{"formula": "hexacoordinate site on the (01-12) face of GaF3", "case": "reaction Ga* + F* + HBr(g) → GaBr* + HF(g) at a top Ga atom (originally bonded to 6 F), 2.01 nm² surface cell", "xc": "HSE06-D3(BJ)//r2SCAN+rVV10", "remark": "not checked against measurements", "reaction energy of the ligand's uptake [eV]": -0.45}
{"formula": "Si(110) with a single hydrogen atom chemisorbed on each first-layer silicon atom", "case": "etch step (*Si)(*SiH)SiI2 + I2(g) → (*Si)SiI3 + *SiHI (I2 breaking the Si-Si chain bond; once the site has reacted with 1 HI), 1.25 nm² surface cell", "xc": "r2SCAN+rVV10", "remark": "its k-points omit Γ, so the gap may be too wide", "computed gap of the thin slab with its surface states (before the step) [eV]": 1.76}
{"formula": "germanium (Ge)", "case": "substitutional S, [defect] = 1×10²⁰ cm⁻³, q = +2, ignoring scattering from mobile carriers", "xc": "HSE06 (partly with r2SCAN force constants) + T-matrix and Boltzmann transport", "remark": "the same calculation in r2SCAN missed its lab check on dopants that give free carriers; from a small supercell, whose images affect the defect strongly", "mean phonon-defect scattering rate (0.5 THz) [ns⁻¹]": 0.023, "mean phonon-defect scattering rate (1 THz) [ns⁻¹]": 0.37, "mean phonon-defect scattering rate (1.5 THz) [ns⁻¹]": 2.0, "mean phonon-defect scattering rate (2 THz) [ns⁻¹]": 15, "mean phonon-defect scattering rate (3 THz) [ns⁻¹]": 36, "mean phonon-defect scattering rate (4 THz) [ns⁻¹]": 18}
{"formula": "solid Na(C10H20O5)(hfac) (C10H20O5 has SMILES C1COCCOCCOCCOCCO1)", "case": "molecular solid, space group P-1, 2 f.u. per primitive cell, ordered approximation to the disordered crystal", "xc": "rev-vdW-DF2", "remark": "this method missed its lab check on differences between like compounds; probably too high, as the crystal has no thermal expansion or disorder", "sublimation entropy at 298 K and 1 bar [J/(mol K)]": 269}